Calculated properties

According to r²SCAN, the (001) surface of Ba8Bi4O17 (P1) (ending in O over Ba2O and, on the other side, ending in O over Bi) has a mean surface excess energy per unit area of 0.61 J m⁻² and an average isotropic surface stress (positive = tensile) of 0.3 N/m.